First-principles data

PBEsol (partly with r²SCAN force constants) + T-matrix and Boltzmann transport predicts that interstitial B in 3C-SiC (space group F-43m) (charge +1, no free-carrier scattering) (remark: the same calculation in r2SCAN missed its lab check on dopants that give free carriers; the defect's scattering is probably a little low; may not be converged in the phonon mesh; from a small supercell, whose images affect the defect strongly) has a κL at 300 K with 1 × 10¹⁷ defects/cm³ of 482 W/(m·K), a lattice thermal conductivity (LTC) with 1 × 10^18 defects/cm^3 at T = 300 K of 477 W/(m·K), a lattice thermal conductivity at 300 K for a defect concentration of 1 × 10¹⁹ cm⁻³ of 436 W/(m·K), a lattice thermal conductivity κL (300 K, 1e20 defects/cm³) of 291 W/(m·K) and a phononic thermal conductivity at 300 K with 1 × 10²¹ defects per cubic centimetre of 144 W/(m·K).